DFT results

Within r²SCAN, Ti₃Nb₃Sn₂ (R32) is found to have a mean atomic volume of 18.3 Å³/atom. Within r²SCAN, LaNi₂GeSb (P4/nmm) is found to have a mean atomic volume of 18.6 Å³/atom. V₃Mo₃Ge₂ (R32) was studied in r²SCAN, where its mean atomic volume equals 14.1 Å³/atom. Within r²SCAN, Hf₈C₅ (R3̄m) is found to have a mean atomic volume of 15.2 Å³/atom.